Simulation summary

formula & symmetry & theory & lowest optical phonon frequency at Γ (imaginary shown as negative) [cm⁻¹] \\
\hline
Sc$_2$PdAg & P4/mmm, no. 123 & MACE-MPA-0 (machine-learned potential) & 78.44 \\
orthorhombic NbRu2Ta2W & Cmmm, #65 & PBEsol & 101.6 \\